DFT results

Q: What does r²SCAN ΔSCF on r²SCAN+rVV10 geometries give for an N atom (bonded to 2 C and Ta; N-C 1.44 Å, N-Ta 2.06 Å) of intact adsorbed Ta(NMe2)5 on bare TiN(100) (coverage 0.86 per nm²) (remark: not checked against measurements; the hole is probably overscreened in this small cell; a charge-transfer final state, so the main line may lie higher)?
A: The core-level N 1s binding-energy shift (relative to N bonded to 2 C and Ta in gaseous Ta(NMe2)5, 1.45, 1.45 and 1.98 Å from its heavy neighbours, after adding the adsorbate-free surface's work function) is -2.24 eV and the final-state (screening) part of the N 1s shift (relative to N bonded to 2 C and Ta in gaseous Ta(NMe2)5, 1.45, 1.45 and 1.98 Å from its heavy neighbours, after adding the adsorbate-free surface's work function) is -1.70 eV.

Task: estimate the DD-PBE0 on HSE06 geometries result for a C atom occupying a La lattice site (C$_{La}$) in A-type lanthanum(III) oxide (charge +3, spin 1, about C1 symmetry, nucleus: O with 1 C at 1.28 Å and 3 La at 2.67 to 3.18 Å, 3.13 Å from the atom with the most spin) (remark: a lower, rearranged state exists; not fully relaxed; the sign means little, as η is near 1).
Answer: ¹⁷O quadrupolar coupling constant C$_Q$ 6.89 MHz

Task: estimate the rev-vdW-DF2 result for SiH(NMe2)3 adsorbed on bare Ru(0001) (molecular adsorption, coverage 0.99 nm⁻²) (remark: at best metastable, as a reacted form is lower in r2SCAN+rVV10).
Answer: shortest N(adsorbate)-Ru(surface) bond length 2.25 angstrom

Q: What does transition-state theory on rev-vdW-DF2//r²SCAN+rVV10 give for the etch step (*Si)2(*SiH)SiCl + H2O(g) → (*Si)2SiCl(OH) + *SiH2 (H2O breaking the Si-Si dimer bond) on Si(100)-(2×1):H with one H per dimer atom (1.18 nm² slab model) (remark: r2SCAN+rVV10 missed its lab check on barriers)?
A: The base-10 logarithm of the reaction rate in s⁻¹ per unoccupied site, starting from the gaseous reactant at 1 Torr and 25 °C is -15.2, the base-10 logarithm of the reaction rate in s⁻¹ per unoccupied site, starting from the gaseous reactant at 1 Torr and 250 °C is -7.7, the base-10 logarithm of the reaction rate in s⁻¹ per unoccupied site, starting from the gaseous reactant at 1 Torr and 600 °C is -3.6, the log10 of the rate constant in s⁻¹ for reaction from the adsorbed state at 25 °C is -8.9 and the log10 of the rate constant in s⁻¹ for reaction from the adsorbed state at 250 °C is -0.3.

Task: estimate the ωB97M-V//ωB97X-D3(BJ) result for the gas-phase dissociation Ta(NH2)⁻ → Ta⁻ + NH2 (remark: not checked against measurements; an atom's spin-orbit lowering may be too small).
Answer: energy change on dissociation at 0 K 4.24 eV

Task: estimate the HSE06 + Boltzmann transport with a constant mean free path result for hexagonal zirconium monotelluride (ZrTe) (P$\bar{6}$m2, no. 187) (r2SCAN lattice parameters and atomic positions) (remark: the same calculation in r2SCAN missed its lab check; its Fermi surface is small, so slight doping could change this greatly).
Answer: apparent carrier density 1/(e·abs(⟨R$_H$⟩)) at 295 K 0.0736 ×10²² cm⁻³ and Hall mobility at 295 K normalized to a 1 nm mean free path 5.20 cm2/V·s

Task: estimate the r²SCAN with spin–orbit coupling + Boltzmann transport with a constant mean free path result for tetragonal InCu$_2$Y$_2$ (P4/mbm, no. 127) (r2SCAN lattice parameters and atomic positions) (remark: the same calculation in r2SCAN missed its lab check).
Answer: ordinary Hall effect (OHE) coefficient in a weak a-axis magnetic field at 295 K (negative for electrons) 0.688 ×10⁻¹⁰ m³/C, 295 K low-field ordinary Hall coefficient (B along c, electrons negative, holes positive) 2.04 ×10⁻¹⁰ m³/C and orientationally averaged weak-field ordinary Hall coefficient at 295 K 1.14 ×10⁻¹⁰ m³/C

Q: What does r²SCAN give for an O atom (of a hydroxyl; neighbours Zn at 1.96 Å (which has 4 O), Zn at 2.02 Å (4 O), In at 2.52 Å (5 O); H at 0.963 Å; 0.96 Å from the defect) at interstitial H (charge +1; as a hydroxyl; nearest metals Zn at 2.6 Å, Zn at 2.6 Å and In at 3.1 Å) in amorphous InGaZnO4 of low density (4.75 g/cm³) (remark: not checked against measurements; a learned potential made the glass; without the cell's charged background, about 0.2 eV higher per unit of positive charge; with the core hole its sign may differ)?
A: The initial-state oxygen 1s core-electron binding energy minus its mean value in the film without defects is 1.20 eV and the initial-state O 1s core-level shift (CLS) from the same atom's binding energy in the pristine structure is 1.79 eV.

Task: estimate the ωB97M-V/SMD//B3LYP-D4 with no outer waters result for the aqueous conversion of [Zn(C2H4NO2)(OH)(H2O)3] (octahedral, singlet, ligand bound by 1 amine N and 1 carboxyl O) to [Zn(C2H4NO2)(OH)(H2O)] (tetrahedral, singlet, ligand bound by 1 amine N and 1 carboxyl O) (balanced by liquid water; ligand, in any protonation state: glycinate) (remark: not checked against measurements).
Answer: ΔG° at 25 °C -14.3 kJ mol⁻¹

Task: estimate the ωB97X-D3(BJ) result for the transition state of the gas-phase ligand exchange SiH2Cl2 + Al(N(CH3)2)3 → SiHCl2N(CH3)2 + AlH(N(CH3)2)2 (spin multiplicity 1, reaction step 2/2).
Answer: interatomic distance R(Si-H) for the bond cleaved during the reaction 1.60 angstrom, Si-H Mayer bond order (bond broken by the reaction) 0.57, interatomic distance R(Al-N) for the bond cleaved during the reaction 1.93 angstrom, Al-N Mayer bond order (bond broken by the reaction) 0.68, r(Si–N) for the bond made in the reaction 1.93 angstrom and MBO(Si–N) for the bond formed during the reaction 0.70

Q: What does r²SCAN with HSE06 band edges give for Be at a substitutional site (Be$_{C}$) in cubic carbon (C) (Fd$\bar{3}$m, no. 227)?
A: The highest thermodynamically stable charge state is 1 e and the lowest thermodynamically stable charge state is -2 e.

Task: estimate the r²SCAN result for a vacancy of Al next to interstitial H in θ-Al2O3 (C2/m) (in its lowest form at each charge) (remark: the supercell may bias an open shell's anisotropy; not checked against measurements).
Answer: lowest principal elastic dipole moment at charge -1 and E$_F$ = E$_v$ (positive sign: defect expands the lattice) -13.1 eV, middle principal elastic dipole moment at charge -1, Fermi level at VBM (sign convention: positive expands the crystal) -4.6 eV and maximum eigenvalue of the elastic dipole tensor P$_{ij}$ for q = -1 and E$_F$ = E$_{VBM}$ (positive = expansive) 7.4 eV

Q: What does r²SCAN give for interstitial H in amorphous In-Ga oxide (In:Ga = 2:1) (charge -1, with H bonded to In at 1.93 Å, In at 1.94 Å, and 2.42 Å from the nearest O) (remark: a learned potential made the glass; this method's wavenumbers just missed their lab check)?
A: The highest hydrogen mode frequency, harmonic is 1518 cm^-1 and the Bader net charge on hydrogen is -0.50 e.

Q: What does r²SCAN give for an N vacancy near the interface of Al2O3 on Al0.25Ga0.75N(0001) (6.1 Å into the Al0.25Ga0.75N from interface 2, the N face, (000-1), of Al0.25Ga0.75N against Al2O3, at a site bonded to 1 Al + 3 Ga, Fermi level at the VBM of Al0.25Ga0.75N, against N2 molecules) (remark: one site in one model; not checked against measurements)?
A: The E$_f$ (q = +3) is 2.03 eV, the E$_f$ (q = +2) is 2.04 eV, the E$_f$ (q = +1) is 2.06 eV, the E$_f$ (q = 0) is 4.73 eV and the E$_f$ (q = -1) is 7.70 eV.

Q: What does PBEsol ΔSCF on r²SCAN geometries give for a N atom occupying an O lattice site next to an O vacancy defect (N$_{O}$–v$_{O}$) in monoclinic hafnium zirconate (HfZrO$_4$) (Pc, no. 7) (polar orthorhombic phase, Hf and Zr in alternate (001) planes, charge -1, on the O site with 2 Hf at 2.12 to 2.24 Å and 2 Zr at 2.15 to 2.26 Å and the O site with 2 Hf at 2.13 to 2.25 Å and 2 Zr at 2.13 to 2.26 Å, atom: Hf with 5 O at 2.07 to 2.23 Å and 1 N at 2.13 Å, 2.1 Å from the defect) (remark: such values missed their lab check, which had only other elements; the frozen core may make Hf's shifts 10 to 20% too large)?
A: The Hf 4f core-electron binding energy shift (ΔCEBE) relative to the pristine lattice is -0.88 eV.

Q: What does ωB97X-D3(BJ) give for gaseous GeFBr⁻ (doublet, anion of: bromofluorogermylene)?
A: The Ge–F distance is 1.827 angstrom, the Ge–Br distance is 2.502 angstrom and the Br–Ge–F interatomic angle is 97 degrees.

Task: estimate the PBEsol + Landauer transport result for the L1_2 Al$_3$Sc(111)/N/L1_2 Al$_3$Sc(111) junction with 8.1 N atoms/nm² (bottom layer named first, in-plane close-packed rows parallel, upper lead aligned with lower lead) (remark: the same calculation in r2SCAN missed its lab check on sharp joins of pure metals; an idealized interface; a lower structure may exist).
Answer: resistance-area product 2.35 fΩ m², mean electron reflectance 55.9 % and G/A (Landauer) 0.2385 ×10¹⁵ S/m²

Task: estimate the r²SCAN+rVV10 result for MoO2Br2 adsorbed on a full inhibitor layer of aniline (bound by aniline → C6H6N* + ½ H2; 2.6 per nm²), less one molecule per cell, on Mo (110), bare (slab cell with a surface area of 1.54 nm²).
Answer: closest approach of the molecule's O to any surface Mo atom 2.07 angstrom, shortest Mo–Mo distance between the molecule and the surface 2.49 angstrom, height of the precursor's Mo relative to the undisturbed layer's topmost non-H atom -0.4 angstrom and Bader charge of the adsorbate -2.49 e

Task: estimate the r²SCAN result for interstitial H in monoclinic ZrO2 (P21/c) (charge -1, C1 symmetry, local vibrational mode: the highest of 3).
Answer: fraction of the mode's kinetic energy localized on the defect's H atom 0.97

Task: estimate the r²SCAN+rVV10//rev-vdW-DF2 result for SiH$_3$OC(CH$_3$)(CHC(CH$_3$)(O)) adsorbed on the Ir (111) facet (remark: the same calculation in rev-vdW-DF2 missed its lab check on binding energies; a lower, chelated state may have been missed).
Answer: G$_{ads}$ (harmonic), 10 Pa, 200 °C -0.59 eV, G$_{ads}$ (harmonic), 10 Pa, 300 °C -0.29 eV and G$_{ads}$ (harmonic), 10 Pa, 400 °C 0.00 eV

Q: What does RPBE on r²SCAN geometries give for the intrinsic stacking fault on (111) in a random fcc Ag0.5Pd0.5 alloy (without segregation) (remark: the same calculation in r2SCAN missed its lab check)?
A: The fault energy per unit area is 47.9 mJ/m².

Q: What does ωB97M-V/C-PCM//B3LYP-D4 give for Si nitride Si-N bond cleavage by HF + H$_3$O⁺ (Si(NHSiH$_3$)(OH)$_2$-NHSiH$_3$ cluster, water as solvent) (3 extra explicit H2O, [preassociated etchant] = 1 M, associative mechanism) (remark: this method missed its lab check; rough, as its top isn't a saddle; ωB97M-V's Si-N barriers are far below those from measured etch rates)?
A: The Gibbs free energy of activation ΔG‡ at 25 °C for the greatest climb from the reactants or any previously reached minimum is 38.5 kJ mol⁻¹ and the log10(k$_{Eyring}$/s⁻¹) per bond at 25 °C with 1 mol/L pre-associated etchant is 6.1.

Q: What does r²SCAN + T-matrix give for Cl on P's site in zinc-blende BP (F-43m) (charge +2) (remark: not checked against measurements)?
A: The resonance frequency for phonon scattering is 4.0 THz.

Q: What does a collision-limit estimate on ωB97M(2)//PBE0-D3(BJ) give for the gas-phase reaction SiH2(PMe3) → SiH2 + PMe3 (remark: not checked against measurements)?
A: The log10 of an upper bound on the high-pressure rate constant in s⁻¹ at 200 °C is -0.4, the log10 of an upper bound on the high-pressure rate constant in s⁻¹ at 300 °C is 2.7 and the log10 of an upper bound on the high-pressure rate constant in s⁻¹ at 400 °C is 4.8.